Relaxed structures from a DFT study of the reaction Al(CH3)2Cl* → Al(CH3)Cl* + CH3* on Al-terminated Al3Ta(110) precovered with 5.7 I per nm²

They can include metastable forms and reference structures, such as a clean host or a free molecule. Learned potentials proposed many of the starting structures, and made any amorphous part.

A slab (Al66I8Ta18), relaxed in rev-vdW-DF2 with the first 48 atoms held:
92
Lattice="10.8783 0 0 -2.7196 12.8247 0 0 0 27.5" pbc="T T F"
Al 1.36 2.138 6
Al 4.079 2.138 6
Al 6.799 2.138 6
Al 9.518 2.138 6
Al -1.36 6.412 6
Al 1.36 6.412 6
Al 4.079 6.412 6
Al 6.799 6.412 6
Al -1.36 10.687 6
Al 1.36 10.687 6
Al 4.079 10.687 6
Al 6.799 10.687 6
Al 0 0 7.36
Ta 2.72 0 7.36
Al 5.439 0 7.36
Ta 8.159 0 7.36
Ta 0 4.275 7.36
Al 2.72 4.275 7.36
Ta 5.439 4.275 7.36
Al 8.159 4.275 7.36
Al 0 8.55 7.36
Ta 2.72 8.55 7.36
Al 5.439 8.55 7.36
Ta 8.159 8.55 7.36
Al 1.36 2.138 8.72
Al 4.079 2.138 8.72
Al 6.799 2.138 8.72
Al 9.518 2.138 8.72
Al -1.36 6.412 8.72
Al 1.36 6.412 8.72
Al 4.079 6.412 8.72
Al 6.799 6.412 8.72
Al -1.36 10.687 8.72
Al 1.36 10.687 8.72
Al 4.079 10.687 8.72
Al 6.799 10.687 8.72
Ta 0 0 10.079
Al 2.72 0 10.079
Ta 5.439 0 10.079
Al 8.159 0 10.079
Al 0 4.275 10.079
Ta 2.72 4.275 10.079
Al 5.439 4.275 10.079
Ta 8.159 4.275 10.079
Ta 0 8.55 10.079
Al 2.72 8.55 10.079
Ta 5.439 8.55 10.079
Al 8.159 8.55 10.079
Al 9.532 2.15 11.411
Al 6.788 2.151 11.413
Al 1.354 6.425 11.437
Al 4.088 6.425 11.434
Al 6.808 6.415 11.443
Al 9.508 6.413 11.442
Al -1.357 10.669 11.393
Al 1.363 10.681 11.398
Al 4.078 10.714 11.426
Al 6.802 10.703 11.417
Al 1.365 2.102 11.602
Al 4.074 2.106 11.589
Ta 2.729 8.577 12.707
Ta 0.002 12.685 12.73
Ta 8.162 0.036 12.765
Ta 0 4.324 12.79
Ta 5.44 4.321 12.781
Ta 8.154 8.537 12.766
Al 2.721 4.255 12.918
Al 0.004 8.537 12.929
Al 2.72 12.821 12.947
Al 0.004 0.033 12.956
Al 8.156 4.323 12.981
Al 5.439 8.55 12.969
Al -1.398 10.647 14.022
Al 6.787 2.163 14.096
Al 9.515 2.165 14.093
Al 1.373 10.636 14.114
Al 6.795 10.689 14.058
Al -1.34 6.444 14.232
Al 6.78 6.447 14.233
Al 1.382 6.493 14.167
Al 4.07 6.501 14.158
Al 4.116 10.675 14.157
Al 0.954 3.401 15.097
Al 4.5 3.47 15.116
I 2.752 1.211 15.224
I 8.2 5.68 16.493
I 4.863 7.545 16.508
I 0.6 7.612 16.485
I 2.717 11.11 16.502
I 10.142 2.019 16.786
I 6.209 2.253 16.829
I 2.681 4.373 17.014
